HISS + one-dimensional multiphonon theory with HSE06 coupling predicts that a Li-for-Zn substitution in InGaZnO4 (P2/m, no. 10) (cation-ordered structure, total magnetic moment 1 μB for q = 0 and 0 μB for q = -1) (remark: such values missed their lab check badly, and real capture can be far faster) has a direct nonradiative multiphonon electron capture cross section at T = 300 K, initial charge state 0 of 3.9e-21 cm².

B2GP-PLYP-D3(BJ)//ωB97X-D3(BJ) predicts that the gas-phase dissociation SiH(NEt2) → Si(NEt2) + H (remark: not checked against measurements) has a bond dissociation energy D_0 of 3.13 eV.

r2SCAN meta-GGA gives an In atom (bonded to 6 O at 2.16 to 2.33 Å) in amorphous In-Ga oxide (In:Ga = 1:1) (defect-free, quenched sample 2) (remark: such values missed their lab check, which had only other elements; a learned potential made the glass) a QCC C_Q for In-115 of 43 MHz and an EFG asymmetry parameter η of 0.28.

r2SCAN on r2SCAN+rVV10 geometries predicts that the reaction Si-O + H2 → Si-H + H-O of one molecule with one Si-O bond in amorphous Si42C10O64 cell representing H-free SiOC with 9 at.% C (minimum over the sampled bonds of this type) (remark: the same calculation in r2SCAN+rVV10 missed its lab check on reaction energies; the glass is a bond-switching model) has a reaction energy relative to the gas-phase molecule and the pristine glass (negative = exothermic) of -0.37 eV.

HSE06 ΔSCF predicts that an O atom (bonded to 3 Al at 1.75 to 2.01 Å; 2.0 Å into the amorphous Al2O3 from the interface) in a stack of o-Hf0.5Zr0.5O2(100) on a-Al2O3 (remark: atoms' shifts narrowly missed their lab check; one small model of the interface; the alloy is an ordered stand-in; includes this model's interface dipole) has a shift in oxygen 1s binding energy from the average for atoms inside the orthorhombic-phase Hf0.5Zr0.5O2 of 0.30 eV.

LAK on r2SCAN geometries predicts that an O atom (bonded to 2 Ga and 1 Zn; 3.10 Å from the defect) at interstitial H (charge -1; as H on metal; nearest metals Zn at 1.6 Å, Ga at 2.4 Å, Zn at 2.8 Å, Zn at 2.9 Å and Zn at 3.0 Å) in a-In–Ga–Zn–O with cation ratio In:Ga:Zn = 1:3:6 (remark: such values missed their lab check; a learned potential made the glass; usually not the lowest form at this charge) has a ¹⁷O QCC (C_Q) of 5.09 MHz.

ωB97M-V/C-PCM//B3LYP-D4 gives aqueous Ge-Sn oxidation by CH3CO3H (GeSn cluster model: GeH3-SnH3) (concerted oxidation with 3 additional explicit waters, etchant concentration 1 mol L⁻¹) (remark: this method missed its lab check; B3LYP-D4 and ωB97M-V disagree, so the saddle may be misplaced; probably too high, as this functional overestimates saddles with a long O-O bond) a free energy of activation ΔG_act (25 °C, max. rise from reactants or any prior minimum) of 148.2 kJ mol⁻¹ and a log₁₀(k_TST/s⁻¹) per bond (25 °C, [etchant] = 1 M) of -13.2.

transition-state theory on rev-vdW-DF2//r2SCAN+rVV10 predicts that the reaction Ru(C6H6)(chd·H)* + H2 → RuH(C6H6)(chd·H)* + H* (with that H on an atom that held the fragment, and then RuC12H16 leaves to the gas) on amorphous SiO2 with 4.1 OH per nm², carrying the product of O-H* + Ru(C6H6)(chd) → O-Ru(C6H6)(chd·H)* (1.45 nm² supercell, gas pressure 10 Pa) (remark: not checked against measurements; a lower path may exist; one patch of a glass that a learned potential made; the precursor's own reaction is doubtful; the reference surface relaxed to a lower form; the slab has a lower form; with estimated vibrations) has an Arrhenius activation energy of the reaction from the adsorbed state at 250 °C of 0.77 eV, a log10[k(250 °C)/s⁻¹] for the adsorbed precursor state reacting of 4.6, a base-10 logarithm of the reverse rate coefficient in s⁻¹ at 250 °C of 6.2 and a log10 of the reaction probability at 250 °C of -8.9.

PBEsol (partly with r2SCAN force constants) + T-matrix and Boltzmann transport gives a substitutional Ta impurity in diamond cubic Si (Fd-3m, no. 227) (charge state -1, 2 unpaired electrons, free-carrier scattering neglected) (remark: the same calculation in r2SCAN missed its lab check on dopants that give free carriers; leaves out scattering by the defect's spin or reorientation; rough, as it's largely extrapolated to long waves; from a small supercell, whose images affect the defect strongly) a lattice thermal conductivity (LTC) with 1 × 10^21 defects/cm^3 at T = 300 K of 13.5 W m-1 K-1.

transition-state theory on optB88-vdW//r2SCAN+rVV10 predicts that Mo(C6H6)2 adsorbed on a full inhibitor layer of bis(dimethylamino)dimethylsilane (bound by SiMe2(NMe2)2 → SiC4H12N* + C2H6N*; 1.1 per nm²) on TiN (100), bare (1.78 nm² periodic slab model) (remark: not checked against measurements; a structure isn't fully relaxed; its electronic state is in doubt; with estimated vibrations) has an Arrhenius E_des for intact molecular desorption at 250 °C of 0.72 eV, a log10 of the molecular desorption rate constant in s⁻¹ at 150 °C of 7.8, a log10 of the molecular desorption rate constant in s⁻¹ at 250 °C of 9.5 and a log10 of the molecular desorption rate constant in s⁻¹ at 350 °C of 10.6.

r2SCAN meta-GGA predicts that an O atom (bonded to 2 In and 2 Ga; 3.23 Å from the defect) at an O vacancy (charge 0; the missing O was bonded to 1 In and 3 Ga; nearest metals In at 1.8 Å, Ga at 1.9 Å, Ga at 2.3 Å, Ga at 2.3 Å and Ga at 3.2 Å) in In-Ga-O in the amorphous phase (In:Ga at. ratio 1:2) (remark: not checked against measurements; a learned potential made the glass; with the core hole its sign may differ) has an O 1s XPS binding energy shift (initial-state approximation) referenced to the mean of all O sites in the defect-free film of 0.57 eV and an initial-state ΔBE(O 1s) vs. the same atom without the defect of -0.03 eV.

harmonic transition-state theory on RPBE//rev-vdW-DF2 predicts that the reaction between surface-bound Ta(CH3O)2(NH) and one hydrogen adatom to give Ta(CH3O)(NH) and CH3OH, both adsorbed, on the N-terminated (10-11) face of epsilon-phase TaN (remark: the saddle is only one stage's, and another may be higher; DFT didn't follow the whole path) has a log10 of the forward rate coefficient in s⁻¹ per surface site at 200 °C, for unit coverages of the reactants of -16.3, a log10 of the forward rate coefficient in s⁻¹ per surface site at 300 °C, for unit coverages of the reactants of -11.0, a log10 of the forward rate coefficient in s⁻¹ per surface site at 400 °C, for unit coverages of the reactants of -7.2 and a base-10 logarithm of the per-site reverse rate constant in s⁻¹ at 300 °C and unit coverages of 2.4.

r2SCAN+rVV10 on rescaled PBEsol geometries gives the B step (close-packed, with a triangular microfacet) on the (111) surface of Al (Fm-3m, no. 225) (no reconstruction, monolayer-high, from the (221) vicinal surface with 8.2 Å wide terraces) (remark: rough, as it depends on the slab's thickness; such dipoles came out smaller than the few measured ones) a dipole moment per step-edge period μ_step (positive for a work function decrease) of -0.005 D.

DD-RSH-CAM gives a Pb-for-Zr substitution in ordered Hf0.5Zr0.5O2 (Cmmm, no. 65) (remark: this charge state isn't settled) a shortest Pb–O separation, defect charge -2 of 2.33 Å and an off-centre displacement of the Pb atom at charge -2 of 0.00 Å.

ωB97X-D3(BJ) predicts that gaseous ScOCl⁻ (doublet, anion of: chlorooxoscandium) has a mode 1 harmonic frequency (3 modes sorted low to high) of 159 cm^-1, a mode 2 harmonic frequency (3 modes sorted low to high) of 331 cm^-1 and a mode 3 harmonic frequency (3 modes sorted low to high) of 941 cm^-1.

r2SCAN+rVV10//rev-vdW-DF2 predicts that the surface step CH3C* + O* → CH2C* + OH* on the (111) face of platinum (remark: the same calculation in rev-vdW-DF2 missed its lab check) has an E_act vs. separately adsorbed reactants of 1.61 eV.

HSE06 on r2SCAN+rVV10 geometries predicts that Gd-substituted wurtzite GaN (16.7% cation-site substitution) (biaxially strained (+2%) (0001) film, single Ga40Gd8N48 SQS, coherent polarization reversal through the layered hexagonal phase) (remark: not checked against measurements) has a ferroelectric switching barrier of 382.9 meV per formula unit.

HSE06 ΔSCF on r2SCAN geometries predicts that a Ga atom (with a share of the trapped electrons; neighbours O at 1.85, 1.85 and 1.87 Å; nearest metal In at 2.57 Å; 2.69 Å from the defect) at interstitial H (charge -1; as a hydroxyl; nearest metals Zn at 2.4 Å, Zn at 2.6 Å, Ga at 2.7 Å, In at 2.8 Å and In at 2.8 Å) in a-In–Ga–Zn–O with cation ratio In:Ga:Zn = 4:2:3 (remark: not checked against measurements; a learned potential made the glass; metals trap two of the electrons, and in HSE06 such forms are almost never as stable as charge +1; without the cell's charged background, about 0.2 eV higher per unit of positive charge) has a Ga 2p core-level binding energy shift relative to the Ga average in the defect-free film of -0.58 eV.

r2SCAN+rVV10 gives Pca2₁ Hf0.5Zr0.5O2 with an uncompensated oxygen-vacancy concentration of 1.56% of the O sublattice ((001)-oriented film, ε = 0% (biaxial), one Hf16Zr16O63 special quasirandom structure, monodomain, x1 along the long cell axis, x3 along P referenced to fluorite) a clamped-ion term e33^(0) of 0.65 C m⁻², a relaxed-ion minus clamped-ion piezoelectric constant e33 of -2.33 C m⁻² and an elastic stiffness coefficient C33, clamped-ion contribution of 430 GPa.

r2SCAN-D4//ωB97X-D3(BJ) gives dissociative electron capture by gaseous RuCl(NH2) to give Ru(NH2) + Cl⁻ (remark: not checked against measurements) an E_th (thermochemical, 0 K) of 0.69 eV.

r2SCAN+rVV10 gives the band of the umbrella of CH3 bonded to C (one mode per cell) at the reacting site after the step EtSH → SEt* + H* (EtSH dissociates at a bond to H) on pristine Ru(0001) slab (slab model with a cell area of 1.0 nm²) (remark: not checked against measurements; the product may have lower forms) an IR intensity per cell with the field normal to the surface of 0.1 km/mol.

r2SCAN meta-GGA predicts that Zr5Pb3Si (P63/mcm, no. 193) (r2SCAN-relaxed structure) has a ballistic-limit conductance per cross-sectional area, current crossing the (0001) plane of 0.403 ×10¹⁵ S/m², a ballistic-limit conductance per cross-sectional area, current crossing the (10-10) plane of 0.254 ×10¹⁵ S/m², a ballistic-limit conductance per cross-sectional area, current crossing the (11-20) plane of 0.258 ×10¹⁵ S/m² and a ballistic-limit conductance per cross-sectional area, current crossing the (10-11) plane of 0.371 ×10¹⁵ S/m².

rev-vdW-DF2 predicts that 5-atom W nanocluster on adsorbate-free beta-Si3N4(0001) (unreacted on the surface) (remark: the same calculation in r2SCAN+rVV10 missed its lab check; an atom lies within the surface; the surface is metastable, as it has a lower form; the flat form isn't level) has an energy of the heaped or upright form less the flat-lying form of 0.27 eV.

DFT (PBEsol) predicts that Mg replacing Co at the Σ11 (113)[1-10] STGB in fluorite-structure CoSi2 (one solute per 0.94 nm² of boundary area) (remark: not checked against measurements; the fracture surfaces are metastable) has a Rice-Wang embrittlement energy per solute atom, signed negative for embrittlers and positive for cohesion enhancers, solute at its lowest-energy site on either fracture surface of -1.51 eV.

transition-state theory on r2SCAN+rVV10 gives the reaction Si-OH + HCl → Si-Cl + H2O of one molecule with one Si-OH bond in amorphous SiO2 with one OH group to six Si (modelled as Si36O75H6) (at one 1.62 Å bond picked for a low transition state, with the attacked Si bonded to 4 O, and the leaving O to 1 H and 1 Si at an angle of 118° to the bond) (remark: not checked against measurements; the glass is a bond-switching model; rough, as the saddle's unstable mode wasn't resolved; a higher saddle may lie on the way; no tunnelling or back reaction) a log10 prefactor (s⁻¹, incl. ZPE term, 900 °C) of 10.7.

r2SCAN+rVV10 gives wurtzite AlN with Ca on 2.08% of the cation sites and O on 2.08% of the anion sites (stress-free, one quasi-random Al47CaN47O cell, single domain) (remark: this method missed its lab check) a piezoelectric strain coefficient d33 of 5.6 pm/V, a piezoelectric strain coefficient d31 of -2.3 pm/V, a piezoelectric strain coefficient d15 of -2.8 pm/V and a piezoelectric strain coefficient d33,f of a laterally clamped film, along c of 4.23 pm/V.

optB86b-vdW predicts that 8L MoSe2 (AbA BcB CaC AbA BcB CaC AbA BcB stacking) (sites labeled bottom to top, uppercase for anions and lowercase for cations) (remark: not checked against measurements) has an absolute VBM position (referenced to the vacuum above) of -5.267 eV and a vacuum-aligned CBM (top-side vacuum reference) of -4.533 eV.

transition-state theory on RPBE with r2SCAN+rVV10's prefactor predicts that a single Mo adatom on the Ta_0.75In_0.25 top layer of Ta(110) (remark: not checked against measurements; the added element's arrangement is assumed; the prefactor is assumed, and may be tenfold off) has a k_ex per path, adatom ↔ surface atom (T = 25 °C) of 0.20 s⁻¹, a k_ex per path, adatom ↔ surface atom (T = 100 °C) of 110 s⁻¹, a k_ex per path, adatom ↔ surface atom (T = 250 °C) of 140000 s⁻¹ and a k_ex per path, adatom ↔ surface atom (T = 400 °C) of 7.6e+06 s⁻¹.

HSE06//r2SCAN+rVV10 predicts that the removal of one surface atom as PH3(g) on initially bare InP(110), after adsorbing 10.9 H per nm² (1.47 nm² cell) (remark: not checked against measurements; a rebuilt layer, which a real surface needn't reach; an upper bound) has a ΔE_removal at the most favorable site found, with any ligands drawn from the surface of 0.72 eV.

BEEF-vdW on rescaled rev-vdW-DF2 geometries gives Ir substituting for one Cu atom in the first layer of the Cu(111) surface (remark: the same calculation in rev-vdW-DF2 missed its lab check on pure metals) a ΔE_sub (Ir from Ir(s), Cu to Cu(s)) of 0.54 eV and a segregation energy relative to the equivalent site 4.1 Å below the surface (negative if this site is favored) of 0.35 eV.

DFT (PBEsol) gives ZrO2 in the tetragonal P42/nmc structure with Sr replacing 9.38% of the cations, charge-balanced by vacancies on 4.69% of the O sites (cell and ions relaxed to zero stress, single Zr29Sr3O61 SQS cell) (remark: not checked against measurements; the tetragonal cell is distorted, and is tetragonal only on average; the cell is held, and may deform if free; nearer to cubic than to tetragonal) an average high-frequency dielectric constant ε_∞ of 5.33.

r2SCAN+rVV10 predicts that a cluster of 2 Mg atoms on a WSe2 monolayer (lowest in energy among the heaped or upright isomers) (remark: the heaped form may be barely stable, or a saddle) has a shortest Mg-Mg distance in the cluster of 3.21 Å, a closest contact with a surface Se atom of 2.88 Å, a net atomic charge summed over the cluster, Bader method of 0.76 e, a net spin magnetization of the cluster by Hirshfeld partitioning of 0.0 μB and an E_adh (vs. isolated cluster at its as-adsorbed geometry, positive if bound) of 0.50 eV.